MoSi2-type FeAl2 was studied in r2SCAN, where its crystal density equals 4.82 g/cm3, its signed distance to the hull of all other phases (positive above) equals -22 meV/atom, its cohesive energy per atom equals 4.22 eV atom⁻¹ and its DOS at the Fermi level equals 0.01 per eV per atom.
orthorhombic La3Ni6Zn5 in Immm was studied in r2SCAN, where its crystal density equals 7.71 g/cm3, its signed distance to the hull of all other phases (positive above) equals 36 meV/atom, its cohesive energy per atom equals 3.70 eV atom⁻¹ and its DOS at the Fermi level equals 0.60 per eV per atom.
When In2Si2O7 (C2/m) is measured, the density is 5112 kg/m³, or 5.112 g/cm³. monoclinic indium pyrosilicate in C2/m was studied in r2SCAN, where its crystal density equals 5.01 g/cm3, its signed distance to the hull of all other phases (positive above) equals -22 meV/atom and its cohesive energy per atom equals 5.60 eV atom⁻¹.
Measurements on Nb2C (hexagonal) find a density of 7.8 g/cm³ (298 K). Measurements on Nb2C (hexagonal, P63/mmc) find a cohesive energy of 8.1 eV per atom (atomization energy from thermochemical data at 298 K). orthorhombic niobium hemicarbide in Pnnm (spin polarization neglected) was studied in r2SCAN, where its crystal density equals 7.81 g/cm3, its cohesive energy per atom equals 7.39 eV atom⁻¹ and its DOS at the Fermi level equals 0.394 per eV per atom.
Within r2SCAN, trigonal SrAs2O6 in P-31m is found to have a crystal density of 4.93 g/cm3, a signed distance to the hull of all other phases (positive above) of -93 meV/atom and a cohesive energy per atom of 4.66 eV atom⁻¹.
Within r2SCAN, tetragonal Er2MgSi2 in P4/mbm is found to have a crystal density of 6.57 g/cm3, a signed distance to the hull of all other phases (positive above) of -51 meV/atom and a DOS at the Fermi level of 0.28 per eV per atom.
rhombohedral Y5Pu3Se8 in R-3m was studied in r2SCAN, where its crystal density equals 7.63 g/cm3, its signed distance to the hull of all other phases (positive above) equals 2 meV/atom, its cohesive energy per atom equals 5.17 eV atom⁻¹ and its DOS at the Fermi level equals 0.54 per eV per atom.
tetragonal TaCo4Ga3 in I4/mmm was studied in r2SCAN, where its crystal density equals 10.56 g/cm3, its signed distance to the hull of all other phases (positive above) equals 15 meV/atom, its cohesive energy per atom equals 4.69 eV atom⁻¹ and its DOS at the Fermi level equals 0.27 per eV per atom.
In experiments on Ca2Nb2O7 (phase not stated), the density is 4.496 g/cm³ (from XRD lattice parameters). cubic pyrochlore calcium pyroniobate was studied in r2SCAN, where its crystal density equals 4.42 g/cm3, its signed distance to the hull of all other phases (positive above) equals 40 meV/atom and its cohesive energy per atom equals 6.52 eV atom⁻¹.
Within r2SCAN, rhombohedral ordered Ba0.5Sr0.5Pb3 in R3m is found to have a crystal density of 9.15 g/cm3, a signed distance to the hull of all other phases (positive above) of 11 meV/atom, a cohesive energy per atom of 3.06 eV atom⁻¹ and a DOS at the Fermi level of 0.21 per eV per atom.
Within r2SCAN+rVV10, tetragonal La4Cu5Sb8 in P4mm is found to have a crystal density of 7.57 g/cm3, a signed distance to the hull of all other phases (positive above) of 25 meV/atom, a cohesive energy per atom of 4.30 eV atom⁻¹ and a DOS at the Fermi level of 0.19 per eV per atom.
Within r2SCAN+rVV10, tetragonal Cd2GeSiAs4 in I-4 is found to have a crystal density of 5.34 g/cm3, a signed distance to the hull of all other phases (positive above) of 0 meV/atom and a cohesive energy per atom of 3.13 eV atom⁻¹.